Computed values

BaCa2RuO5 [Immm, No. 71] by r2SCAN meta-GGA => formation energy from the elements -2.55 eV/atom